{"compound": "rhombohedral Mo3S4", "space_group": "R-3", "system": "Mn_Mo, site fraction 1/12", "method": "DFT-r2SCAN", "a [Å]": 9.290, "unit-cell edge length c [Å]": 10.83, "⟨d⟩ from the doped site to its 10 NNs [Å]": 2.559, "relative change in volume per atom [%]": -0.401}
{"compound": "RbO2", "system": "slab cut parallel to the (100) plane, with a thickness of about 10 Å", "method": "DFT-PBEsol", "a [Å]": 4.072, "b-axis lattice constant [Å]": 6.809, "average nearest-neighbor distance [Å]": 1.806, "vertical distance between the top and bottom atoms [Å]": 8.067}
{"compound": "tetragonal Ti3Pd5", "space_group": "P4/mmm", "system": "Mn_Ti (next to 9 Pd and 5 Ti), site fraction 1/12", "method": "DFT-r2SCAN", "a [Å]": 3.258, "unit-cell edge length c [Å]": 11.54, "⟨d⟩ from the doped site to its 14 NNs [Å]": 2.930, "relative change in volume per atom [%]": -0.221}
{"compound": "Co2FeAl", "space_group": "Fm-3m", "system": "Ti substituting for Al, 1 in 8", "method": "DFT-r2SCAN", "remark": "doubtful", "a [Å]": 5.682, "⟨d⟩ from the doped site to its 8 NNs [Å]": 2.458, "relative change in volume per atom [%]": 1.224}
{"compound": "hexagonal Ti3FePd12", "space_group": "P-6m2", "method": "DFT-PBEsol", "a [Å]": 5.468, "unit-cell edge length c [Å]": 8.883}
{"compound": "Ti4AlN3 MAX phase", "method": "DFT-r2SCAN", "a [Å]": 2.980, "unit-cell edge length c [Å]": 23.41, "measured": "a = 2.988, c = 23.372 Å (413 MAX phase)"}
{"compound": "tetragonal ordered Sc0.8Ga0.2N", "space_group": "I4/mmm", "system": "In_Sc (site 2 of 2), site fraction 1/20", "method": "DFT-r2SCAN", "a [Å]": 3.171, "unit-cell edge length c [Å]": 22.25, "⟨d⟩ from the doped site to its 6 NNs [Å]": 2.311, "relative change in volume per atom [%]": 0.484}
{"compound": "Pt2Se3Te", "space_group": "Pm", "system": "Bi substituting for Te, 1 in 4", "method": "r2SCAN+D3(BJ)", "a [Å]": 5.169, "b-axis lattice constant [Å]": 3.827, "unit-cell edge length c [Å]": 6.624, "⟨d⟩ from the doped site to its 3 NNs [Å]": 2.739, "relative change in volume per atom [%]": 0.223}
{"compound": "monoclinic CaCoTeO5", "space_group": "C2/c", "method": "DFT-HSE06", "a [Å]": 6.850, "b-axis lattice constant [Å]": 9.242, "unit-cell edge length c [Å]": 7.468, "mass per unit volume [g/cc]": 4.805, "average nearest-neighbor distance [Å]": 1.969, "lattice parameter β (conventional cell) [degrees]": 116.3}
{"compound": "CaGa4", "space_group": "I4/mmm", "system": "Sr substituting for Ca, 1 in 9", "method": "DFT-r2SCAN", "a [Å]": 4.331, "unit-cell edge length c [Å]": 10.65, "⟨d⟩ from the doped site to its 16 NNs [Å]": 3.384, "relative change in volume per atom [%]": 0.654}
{"compound": "Pd6Sn2P", "space_group": "P31m", "method": "DFT-r2SCAN", "a [Å]": 6.976, "unit-cell edge length c [Å]": 3.433}
{"compound": "CdSnP2 chalcopyrite", "system": "Te_Sn, site fraction 1/8", "method": "DFT-r2SCAN", "a [Å]": 5.953, "unit-cell edge length c [Å]": 11.69, "⟨d⟩ from the doped site to its 4 NNs [Å]": 2.690, "relative change in volume per atom [%]": 1.468}
{"compound": "WTe2", "system": "2D sheet", "method": "DFT-r2SCAN", "a [Å]": 3.561, "vertical distance between the top and bottom atoms [Å]": 3.586}
{"compound": "Zr4N3", "space_group": "I4/mmm", "method": "DFT-r2SCAN", "a [Å]": 4.579, "unit-cell edge length c [Å]": 9.250, "mass per unit volume [g/cc]": 6.968, "average nearest-neighbor distance [Å]": 2.249, "smallest interatomic separation [Å]": 2.194}
{"compound": "rhombohedral SnHgSe2", "space_group": "R3m", "method": "r2SCAN+D3(BJ)", "a [Å]": 4.173, "unit-cell edge length c [Å]": 23.97, "mass per unit volume [g/cc]": 6.578, "average nearest-neighbor distance [Å]": 2.674, "average layer spacing d_avg [Å]": 7.990}
{"compound": "tetragonal SrIr2In2", "space_group": "I4/mmm", "system": "Ge_In, site fraction 1/10", "method": "DFT-r2SCAN", "a [Å]": 4.501, "unit-cell edge length c [Å]": 10.93, "⟨d⟩ from the doped site to its 4 NNs [Å]": 2.526, "relative change in volume per atom [%]": -1.458}